formula & case & theory & remark & result \\
\hline
adsorbate-free Mo(110) & O atom (bonded to C, and to 2 Mo of the surface; one of 2 alike) of intact adsorbed CoCp(CO)2, θ = 0.89 nm⁻² & RPBE ΔSCF on r2SCAN+rVV10 geometries & its lab check passed, but had no case like this & core-level O 1s binding energy (from the Fermi level, calibrated to one measured line) 531.28 eV \\
clean c-TaN(100) with a distorted structure & O atom (bonded to C, and to Ta of the surface) of intact adsorbed acetic acid, θ = 0.65 nm⁻² & RPBE ΔSCF on r2SCAN+rVV10 geometries & its lab check passed, but had no case like this; the thin slab distorts; the surface is metastable, as it has a lower form; the slab is probably too thin, so it may be 0.4 eV off; at best metastable, as a reacted form is lower & core-level O 1s binding energy (from the Fermi level, calibrated to one measured line) 531.77 eV \\
α-cristobalite SiO2(101) slab with single (Q3) silanols at a coverage of 4.9 nm⁻² & O atom (in C2H7HfO2; bonded to C and Hf; accepting an H bond from O; one of 2 alike) of the adsorbed product of the step O-Hf(OMe)3* → O-HfH(OMe)2* + H2C=O (earlier: Hf(OMe)4 monomer binds at O-H and loses OMe as MeOH), θ = 0.61 nm⁻² & HSE06 ΔSCF on r2SCAN+rVV10 geometries & its lab check passed, but had no case like this; the product may have lower forms & core-level O 1s binding energy (from the vacuum level of the adsorbate-free surface, calibrated to one measured line) 537.11 eV; core-level O 1s binding-energy shift (relative to the substrate's own line) -0.84 eV \\
bare alpha-Al2O3 (0001) & surface O atom (bonded to 3 Al, and to Ti of the adsorbate; 0.1 Å below the adsorbate-free surface's top heavy atom; O-Al 1.79 to 1.98 Å, O-adsorbate Ti 2.19 Å) beside intact adsorbed TiCl4, θ = 0.73 nm⁻² & r2SCAN ΔSCF on r2SCAN+rVV10 geometries & its lab check passed, but had no case like this; partly dissociated, with a bond stretched by over 18% & core-level O 1s binding energy (from the vacuum level of the adsorbate-free surface, calibrated to one measured line) 536.04 eV; core-level O 1s binding-energy shift (relative to the substrate's own line) 0.71 eV; initial-state part of the O 1s shift (relative to the substrate's own line) 0.92 eV; final-state (screening) part of the O 1s shift (relative to the substrate's own line) -0.21 eV \\
adsorbate-free Ru(0001) & O atom (bonded to C) of intact adsorbed CO, θ = 0.99 nm⁻² & RPBE ΔSCF on r2SCAN+rVV10 geometries & - & core-level O 1s binding energy (from the Fermi level, calibrated to one measured line) 531.69 eV \\
bare NiAl(110) surface & O atom (bonded to 2 Al and Ni of the surface) of reacted N2O (split into N2 (on Ni) and O (on Al and Ni)), θ = 1.08 nm⁻² & r2SCAN ΔSCF on r2SCAN+rVV10 geometries & its lab check passed, but had no case like this; other products may be lower & core-level O 1s binding energy (from the Fermi level, calibrated to one measured line) 529.79 eV \\
(111)-oriented CoSi2 with a bare surface ending in the atomic planes Si, Co, Si & O atom (in C2H3O; bonded to C, and to Si of the surface) of reacted acetic acid (split into C2H3O (on Co and Si) and OH (on Si)), θ = 0.91 nm⁻² & r2SCAN ΔSCF on r2SCAN+rVV10 geometries & its lab check passed, but had no case like this; other products may be lower & core-level O 1s binding energy (from the Fermi level, calibrated to one measured line) 531.72 eV \\
(001)-oriented monoclinic ZrO2 on amorphous SiO2 & mean line of the regular O atoms inside the monoclinic ZrO2 in a stack & PBEsol ΔSCF on HSE06 geometries & one small model of the interface & core-level O 1s binding energy (from the valence band maximum of monoclinic ZrO2, calibrated to one measured line) 528.32 eV \\
(10-10) surface of AlN with one OH group bound to each outermost aluminum atom and one hydrogen atom to each outermost nitrogen atom & surface O atom (bonded to 2 H and Al; donating an H bond to Cl, donating an H bond to O; 0.1 Å above the adsorbate-free surface's top heavy atom) beside reacted HCl (split into Cl (with no bond to the surface) and H (on O)), θ = 1.08 nm⁻² & HSE06 ΔSCF on r2SCAN+rVV10 geometries & its lab check passed, but had no case like this; the surface is metastable, as it has a lower form; other products may be lower & core-level O 1s binding energy (from the vacuum level of the adsorbate-free surface, calibrated to one measured line) 538.37 eV \\
(-111)-oriented monoclinic HfO2 after surface hydroxylation (2.3 × 10¹⁴ terminal and 2.3 × 10¹⁴ bridging OH groups/cm²) & O atom (in HMoO3; bonded to H and Mo) of the adsorbed product of the step O-MoO2Cl* + H2O → O-MoO2(OH)* + HCl (earlier: MoO2Cl2 binds at O-H and loses Cl as HCl), θ = 0.76 nm⁻² & PBEsol ΔSCF on r2SCAN+rVV10 geometries & its lab check passed, but had no case like this; the product may have lower forms & core-level O 1s binding energy (from the vacuum level of the adsorbate-free surface, calibrated to one measured line) 537.47 eV; core-level O 1s binding-energy shift (relative to the substrate's own line) 2.12 eV \\
bare amorphous InGaZnO4 substrate & surface O atom (bonded to Ga, Zn and In, and to Zn of the adsorbate; 1.9 Å below the adsorbate-free surface's top heavy atom) beside intact adsorbed ZnCl2, θ = 0.86 nm⁻² & HSE06 ΔSCF on r2SCAN+rVV10 geometries & its lab check passed, but had no case like this; one small patch, and a learned potential made the glass & core-level O 1s binding energy (from the vacuum level of the adsorbate-free surface, calibrated to one measured line) 536.59 eV; core-level O 1s binding-energy shift (relative to the substrate's own line) 0.54 eV \\
hydroxylated anatase TiO2(001), with 4.7 terminal OH per nm² & surface O atom (bonded to 2 Ti, and to Ti of the adsorbate; 1.2 Å below the adsorbate-free surface's top heavy atom) beside the adsorbed product of the step O-H* + O-Ti(NMe2)3* → (O)2Ti(NMe2)2* + HNMe2 (earlier: Ti(NMe2)4 binds at O-H and loses NMe2 as HNMe2), coverage 0.78 per nm² & HSE06 ΔSCF on r2SCAN+rVV10 geometries & its lab check passed, but had no case like this; the real surface's full reconstruction is left out; the product may have lower forms & core-level O 1s binding energy (from the vacuum level of the adsorbate-free surface, calibrated to one measured line) 535.03 eV; core-level O 1s binding-energy shift (relative to the substrate's own line) -0.73 eV \\
O-covered Ir(111) (0.25 ML, fcc sites, 2×2) & surface O atom (bonded to H and Ir, and to Si of the adsorbate; donating an H bond to Cl; 1.0 Å above the adsorbate-free surface's top heavy atom) beside reacted SiHCl3 (split into Cl2Si (on Ir and O), H (on O) and Cl (on Ir)), θ = 0.98 nm⁻² & r2SCAN ΔSCF on r2SCAN+rVV10 geometries & its lab check passed, but had no case like this; other products may be lower & core-level O 1s binding energy (from the Fermi level, calibrated to one measured line) 531.58 eV \\
adsorbate-free Co(0001) & O atom (in CO; bonded to C) of reacted W(CO)6 (split into C5O5W (on Co) and CO (on Co)), θ = 1.19 nm⁻² & PBEsol ΔSCF on r2SCAN+rVV10 geometries & its lab check passed, but had no case like this; other products may be lower & core-level O 1s binding energy (from the Fermi level, calibrated to one measured line) 531.96 eV \\
m-phase HfO2(001) contacted on both sides by Ti3AlC(001) & O atom (bonded to 4 Hf at 2.06 to 2.33 Å; 3.9 Å into the monoclinic HfO2(001) from the electrode's outer plane) in a stack & PBEsol ΔSCF on r2SCAN geometries & atoms' shifts narrowly missed their lab check; one small model of the interface; the stack's own moments are left out; the oxide's binding energies are probably too high & core-level O 1s binding energy (from the Fermi level, calibrated to one measured line) 531.92 eV \\
HfO2/SiO2 on Si(001) & mean line of the regular O atoms inside the amorphous HfO2 in a stack & HSE06 ΔSCF & one small model of the interface; includes this model's interface dipole & core-level O 1s binding energy (from the valence band maximum of Si, calibrated to one measured line) 530.63 eV \\
hydroxylated hexagonal La2O3(0001) with a surface OH concentration of 10.0 × 10¹⁴ cm⁻² & O atom (in CH3O3S; bonded to S, and to 2 La of the surface; accepting an H bond from O) of the adsorbed product of the step OH* + MeSO3H → O3SMe* + H2O, θ = 0.83 nm⁻² & r2SCAN ΔSCF on r2SCAN+rVV10 geometries & its lab check passed, but had no case like this; one of several forms of this termination; the surface is metastable, as it has a lower form; the product may have lower forms; a little less sure, as it converged slowly & core-level O 1s binding energy (from the vacuum level of the adsorbate-free surface, calibrated to one measured line) 536.13 eV \\
β-Si3N4(0001) surface with 6.0 NH2 and 6.0 NH groups per nm² & O atom (in CH2O; bonded to C, and to Si of the surface; accepting an H bond from N) of reacted HCHO (turned into CH4NO (with NH2 from the slab, on Si)), θ = 0.67 nm⁻² & PBEsol ΔSCF on r2SCAN+rVV10 geometries & its lab check passed, but had no case like this; other products may be lower & core-level O 1s binding energy (from the vacuum level of the adsorbate-free surface, calibrated to one measured line) 535.64 eV \\
bare GaN(10-10) surface & O atom (in Cl2MoO2; bonded to Mo) of reacted MoO2Cl2 (split into ClMoO2 (on Ga and N) and Cl (on Ga)), θ = 1.01 nm⁻² & HSE06 ΔSCF on r2SCAN+rVV10 geometries & its lab check passed, but had no case like this; other products may be lower; less sure, as electrons probably drifted into a level that the hole pulls down & core-level O 1s binding energy (from the vacuum level of the adsorbate-free surface, calibrated to one measured line) 536.16 eV \\
gaseous 1-methoxy-2-methyl-2-propanol (Hmmp) & O atom (bonded to 2 C), isolated gas-phase molecule & RPBE ΔSCF on r2SCAN+rVV10 geometries & - & core-level O 1s binding energy (from the vacuum level, calibrated to one measured line) 538.50 eV; core-level O 1s binding-energy shift (relative to O bonded to 2 H in gaseous H2O) -1.40 eV \\
bare (001) surface of C54-TiSi2 & O atom (bonded to H and C, and to Ti of the surface) of intact adsorbed HCOOH, θ = 0.64 nm⁻² & PBEsol ΔSCF on r2SCAN+rVV10 geometries & its lab check passed, but had no case like this; the thin slab distorts; the surface is metastable, as it has a lower form & core-level O 1s binding energy (from the Fermi level, calibrated to one measured line) 533.96 eV \\
TiN(111)/orthorhombic Hf0.5Zr0.5O2/TiN(111) stack with 5.6 additional O atoms per nm² & O atom (bonded to 2 Hf at 2.11 to 2.27 Å and 2 Zr at 2.19 to 2.23 Å; 2.6 Å from the defect's centre; 4.1 Å into the orthorhombic Hf0.5Zr0.5O2 from the electrode's outer plane that the polarization points away from) at interstitial H (2.2 Å into the orthorhombic Hf0.5Zr0.5O2 from the electrode's outer plane that the polarization points away from) in a stack & LAK ΔSCF on r2SCAN geometries & atoms' shifts narrowly missed their lab check; one small model of the interface; the oxide has a head-to-head domain wall; the oxide's binding energies are probably too high & core-level O 1s binding energy (from the Fermi level, calibrated to one measured line) 531.51 eV \\
bare MgO(100) surface & surface O atom (bonded to H and 5 Mg; donating 2 H bonds to O; 0.1 Å above the adsorbate-free surface's top heavy atom) beside reacted HCOOH (split into CHO2 (on Mg) and H (on O)), θ = 0.71 nm⁻² & r2SCAN ΔSCF on r2SCAN+rVV10 geometries & other products may be lower & core-level O 1s binding energy (from the vacuum level of the adsorbate-free surface, calibrated to one measured line) 536.37 eV; core-level O 1s binding-energy shift (relative to the substrate's own line) 2.50 eV; initial-state part of the O 1s shift (relative to the substrate's own line) 1.92 eV; final-state (screening) part of the O 1s shift (relative to the substrate's own line) 0.58 eV \\
adsorbate-free Rh(111) & O atom (bonded to N) of intact adsorbed NO, θ = 1.01 nm⁻² & RPBE ΔSCF on r2SCAN+rVV10 geometries & - & core-level O 1s binding energy (from the Fermi level, calibrated to one measured line) 530.74 eV \\
clean m-ZrO2(-111) & O atom (bonded to C, and to Zr of the surface) of intact adsorbed HCOOH, θ = 0.75 nm⁻² & r2SCAN ΔSCF on r2SCAN+rVV10 geometries & its lab check passed, but had no case like this; at best metastable, as a reacted form is lower & core-level O 1s binding energy (from the vacuum level of the adsorbate-free surface, calibrated to one measured line) 536.43 eV; core-level O 1s binding-energy shift (relative to the substrate's own line) 1.28 eV; initial-state part of the O 1s shift (relative to the substrate's own line) 0.11 eV; final-state (screening) part of the O 1s shift (relative to the substrate's own line) 1.17 eV \\
bare NiSi(010), in the setting Pnma, whose b is the shortest axis & O atom (bonded to Ru, and to Ni of the surface) of intact adsorbed RuO4, coverage 0.89 per nm² & r2SCAN ΔSCF on r2SCAN+rVV10 geometries & its lab check passed, but had no case like this; the thin slab distorts; the surface is metastable, as it has a lower form; partly dissociated, with a bond stretched by over 18%; at best metastable, as a reacted form is lower & core-level O 1s binding energy (from the Fermi level, calibrated to one measured line) 528.99 eV \\
bare InP(110) surface & O atom (bonded to P and In of the surface; one of 2 alike) of reacted O3 (split into 3 × O (on In and P)), θ = 0.68 nm⁻² & PBEsol ΔSCF on r2SCAN+rVV10 geometries & its lab check passed, but had no case like this; other products may be lower & core-level O 1s binding energy (from the vacuum level of the adsorbate-free surface, calibrated to one measured line) 535.60 eV \\
bare TiN(100) surface & O atom (bonded to C; 5.3 Å above the adsorbate-free surface's top heavy atom) of intact adsorbed Mo(CO)6, θ = 0.86 nm⁻² & PBEsol ΔSCF on r2SCAN+rVV10 geometries & its lab check passed, but had no case like this; a charge-transfer final state, so the main line may lie higher & core-level O 1s binding energy (from the Fermi level, calibrated to one measured line) 533.59 eV \\
Si0.5Ge0.5(100) slab with one Si-bound OH and one Ge-bound H per dimer, alternating between the two sides of the row & surface O atom (bonded to H and Si, and to Mo of the adsorbate; 0.1 Å below the adsorbate-free surface's top heavy atom) beside intact adsorbed MoO2Cl2, θ = 0.82 nm⁻² & HSE06 ΔSCF on r2SCAN+rVV10 geometries & its lab check passed, but had no case like this; one random arrangement of the alloy; at best metastable, as a reacted form is lower & core-level O 1s binding energy (from the vacuum level of the adsorbate-free surface, calibrated to one measured line) 537.28 eV \\
fluorinated wurtzite ZnO(10-10), with 11.9 F per nm² & O atom (in ClMoO2; bonded to Mo, and to Zn of the surface) of reacted MoO2Cl2 (split into ClMoO2 (on F, O and Zn) and Cl (on Zn)), θ = 0.75 nm⁻² & PBEsol ΔSCF on r2SCAN+rVV10 geometries & its lab check passed, but had no case like this; the surface is metastable, as it has a lower form; other products may be lower; less sure, as electrons probably drifted into a level that the hole pulls down & core-level O 1s binding energy (from the vacuum level of the adsorbate-free surface, calibrated to one measured line) 537.76 eV; core-level O 1s binding-energy shift (relative to the substrate's own line) 0.57 eV \\
hydroxylated β-Ga2O3(010) (5.8 terminal OH/nm², 5.8 bridging OH/nm²) & surface O atom (bonded to H and Ga, and to Ga of the adsorbate; 0.3 Å below the adsorbate-free surface's top heavy atom) beside the adsorbed product of the step O-H* + GaMe3 → O-GaMe2* + CH4, θ = 0.73 nm⁻² & PBEsol ΔSCF on r2SCAN+rVV10 geometries & its lab check passed, but had no case like this; the product may have lower forms & core-level O 1s binding energy (from the vacuum level of the adsorbate-free surface, calibrated to one measured line) 537.35 eV; core-level O 1s binding-energy shift (relative to the substrate's own line) 1.58 eV \\